{"formula": "polar orthorhombic (Pca2_1) ZrO2, Ga on 6.25% of cation sites, Sc on 6.25% of cation sites, compensating O vacancies on 3.12% of O sites", "case": "zero stress, single Zr28Ga2Sc2O62 SQS, lowest-energy unconstrained switching path found, 32 f.u. reversed", "xc": "r2SCAN+rVV10", "remark": "the polar phase is strongly distorted", "volume per cation at the transition state [Å³]": 33.80, "calculated bandgap (at the transition state) [eV]": 3.43}
{"formula": "polar orthorhombic (Pca21) HfO2 with La on 6.25% of the cation sites and compensating vacancies on 1.56% of the O sites", "case": "stress-free, one quasi-random Hf30La2O63 cell, uniform polarization reversal through the tetragonal structure", "xc": "r2SCAN+rVV10", "remark": "the tetragonal structure is distorted", "volume per cation at the transition state [Å³]": 33.94, "calculated bandgap (at the transition state) [eV]": 4.66}
{"formula": "zinc blende ZnO with uncompensated vacancies on 6.25% of the O sites", "case": "Zn48O45 supercell, cell shape and volume relaxed to zero stress", "xc": "r2SCAN+rVV10", "V per cation [Å³]": 22.70}
{"formula": "antipolar orthorhombic (Pbca) Hf0.5Zr0.5O2 with Ge on 6.25% of the cation sites", "case": "clamped to the polar phase's (111) plane at +3% biaxial strain, in its own lowest orientation, one quasi-random Hf15Zr15Ge2O64 cell", "xc": "r2SCAN+rVV10", "V per cation [Å³]": 34.19, "σ_in-plane, mean (+ tensile, − compressive) [GPa]": 10.2}
{"formula": "antipolar orthorhombic (Pbca) Hf0.5Zr0.5O2 with Be on 6.25% of the cation sites and compensating vacancies on 3.12% of the O sites", "case": "stress-free, one quasi-random Hf15Zr15Be2O62 cell", "xc": "r2SCAN+rVV10", "V per cation [Å³]": 33.25}
{"formula": "HfO2:(Y,Nb) in the polar Pca2₁ phase, on 3.12% and 3.12% of cation sites respectively", "case": "zero stress, single Hf30YNbO64 SQS, lowest-energy unconstrained switching path found, 32 f.u. reversed", "xc": "r2SCAN+rVV10", "volume per cation at the transition state [Å³]": 32.98, "calculated bandgap (at the transition state) [eV]": 3.58}
{"formula": "Si:ZrO2 in the antipolar Pbca phase, 9.38 cation% Si", "case": "cell and ions relaxed to zero stress, single Zr29Si3O64 SQS cell", "xc": "r2SCAN+rVV10", "V per cation [Å³]": 33.15}
{"formula": "vacancy-compensated Y-doped Pca2₁ Hf0.5Zr0.5O2, Y on 12.5% of cation sites and vacancies on 3.12% of O sites", "case": "(111)-oriented film at 0% biaxial strain, single Hf14Zr14Y4O62 special quasirandom structure", "xc": "r2SCAN+rVV10", "V per cation [Å³]": 34.26, "average polar anion displacement relative to the fluorite structure [Å]": 0.233, "σ_in-plane, mean (+ tensile, − compressive) [GPa]": 0.5}
{"formula": "tetragonal (P42/nmc) ZrO2 with Al on 6.25% of the cation sites and compensating vacancies on 1.56% of the O sites", "case": "clamped to the polar phase's (111) plane at -2% biaxial strain, in its own lowest orientation, one quasi-random Zr30Al2O63 cell", "xc": "r2SCAN+rVV10", "V per cation [Å³]": 33.26, "σ_in-plane, mean (+ tensile, − compressive) [GPa]": -1.4}
{"formula": "polar orthorhombic (Pca21) Hf0.25Zr0.75O2 with Sr on 3.12% of the cation sites and compensating vacancies on 1.56% of the O sites", "case": "stress-free, one quasi-random Zr24Hf7SrO63 cell", "xc": "r2SCAN+rVV10", "V per cation [Å³]": 33.96, "average polar anion displacement relative to the fluorite structure [Å]": 0.283}
{"formula": "wurtzite AlN with Lu on 16.7% of the cation sites", "case": "(0001) film at -1% biaxial strain, one quasi-random Al40Lu8N48 cell", "xc": "r2SCAN+rVV10", "V per cation [Å³]": 22.21, "axial ratio c/a": 1.603, "average internal cell parameter u, in units of c": 0.3827, "σ_in-plane, mean (+ tensile, − compressive) [GPa]": -3.9}
{"formula": "halite-type Ga0.75Sc0.25N with yttrium replacing 12.5% of the host cations", "case": "cell and ions relaxed to zero stress, single Ga30Sc12Y6N48 SQS cell", "xc": "r2SCAN+rVV10", "V per cation [Å³]": 21.46}
{"formula": "scandium-doped AlN, hexagonal BN-like polymorph with planarity enforced, 8.33% cation-site doping", "case": "in-plane lattice fixed to that of wurtzite (0001) at -3% biaxial strain, one Al44Sc4N48 special quasirandom structure", "xc": "r2SCAN+rVV10", "V per cation [Å³]": 18.49, "axial ratio c/a": 1.509, "σ_in-plane, mean (+ tensile, − compressive) [GPa]": -58.6}
{"formula": "Ge-alloyed polar Pca2₁ ZrO2 with Ge on 6.25% of cation sites", "case": "(111) film, -2% biaxial strain, Zr30Ge2O64 SQS cell, homogeneous polarization switching with polar and spacer layers interchanged", "xc": "r2SCAN+rVV10", "volume per cation at the transition state [Å³]": 33.45, "calculated bandgap (at the transition state) [eV]": 4.49}
{"formula": "vacancy-compensated Fe-doped Pca2₁ HfO2, Fe on 6.25% of cation sites and vacancies on 1.56% of O sites", "case": "zero stress, single Hf30Fe2O63 SQS, lowest-energy unconstrained switching path found, 32 f.u. reversed", "xc": "r2SCAN+rVV10", "volume per cation at the transition state [Å³]": 32.70, "calculated bandgap (at the transition state) [eV]": 2.00}
{"formula": "vacancy-compensated Mg-doped Pca2₁ HfO2, Mg on 3.12% of cation sites and vacancies on 1.56% of O sites", "case": "lattice-matched to the polar phase's (111) plane under -1% biaxial strain, own minimum-energy orientation, cation disorder from a single Hf31MgO63 SQS", "xc": "r2SCAN+rVV10", "V per cation [Å³]": 32.76, "σ_in-plane, mean (+ tensile, − compressive) [GPa]": -3.7}
{"formula": "wurtzite AlN with 33.3% Sc on the cation sublattice", "case": "uniform switching path through layered-hexagonal, (0001) film, ε_biax = +1%, one quasirandom Al32Sc16N48 cell", "xc": "r2SCAN+rVV10", "volume per cation at the transition state [Å³]": 20.85, "c/a ratio in the transition-state geometry": 1.347, "calculated bandgap (at the transition state) [eV]": 1.72}
{"formula": "noncentrosymmetric orthorhombic Pca2₁ polymorph of ZrO2", "case": "polar-phase (111) in-plane lattice, ε_∥ = +1%, this phase in its lowest-energy epitaxial orientation", "xc": "r2SCAN+rVV10", "V per cation [Å³]": 34.29, "σ_in-plane, mean (+ tensile, − compressive) [GPa]": 3.4}
{"formula": "Bi-doped, O-deficient tetragonal HfO2 (P42/nmc) with Bi on 12.5% of cation sites and compensating vacancies on 3.12% of O sites", "case": "cell and ions relaxed to zero stress, single Hf28Bi4O62 SQS cell", "xc": "r2SCAN+rVV10", "remark": "the tetragonal cell is distorted, and is tetragonal only on average", "V per cation [Å³]": 33.94}
{"formula": "wurtzite AlN with 16.7% In on the cation sublattice", "case": "(0001) film, +1% biaxial strain, one Al40In8N48 SQS, lowest-barrier unconstrained switching path found, 48 f.u.", "xc": "r2SCAN+rVV10", "volume per cation at the transition state [Å³]": 22.79, "c/a ratio in the transition-state geometry": 1.600, "calculated bandgap (at the transition state) [eV]": 3.05}
{"formula": "N-substituted o-ZrO2 (Pca2₁, polar) with N on 3.12% of anion sites and compensating vacancies on 1.56% of O sites", "case": "Zr32O61N2 cell, zero applied stress, homogeneous P reversal with polar → spacer and spacer → polar layer transformation", "xc": "r2SCAN+rVV10", "volume per cation at the transition state [Å³]": 34.12, "calculated bandgap (at the transition state) [eV]": 3.47}
{"formula": "wurtzite Al0.67Sc0.33N with 8.33% Ga on the cation sublattice", "case": "(0001) film, +2% biaxial strain, one Al28Sc16Ga4N48 SQS, lowest-barrier unconstrained switching path found, 48 f.u.", "xc": "r2SCAN+rVV10", "volume per cation at the transition state [Å³]": 23.36, "c/a ratio in the transition-state geometry": 1.459, "calculated bandgap (at the transition state) [eV]": 2.81}
{"formula": "Hf0.5Zr0.5O2 with vanadium on 12.5% of its cation sites and charge-compensating vacancies on 3.12% of its cation sites, in the polar orthorhombic Pca2_1 phase", "case": "zero stress, one Zr14Hf13V4O64 SQS supercell, coherent switching, oxygen moving across the cation planes, Pbcm pathway", "xc": "r2SCAN+rVV10", "volume per cation at the transition state [Å³]": 32.33, "calculated bandgap (at the transition state) [eV]": 1.85}
{"formula": "Sb-doped, O-deficient tetragonal ZrO2 (P42/nmc) with Sb on 12.5% of cation sites and compensating vacancies on 3.12% of O sites", "case": "cell and ions relaxed to zero stress, single Zr28Sb4O62 SQS cell", "xc": "r2SCAN+rVV10", "remark": "the tetragonal cell is distorted, and is tetragonal only on average", "V per cation [Å³]": 34.31}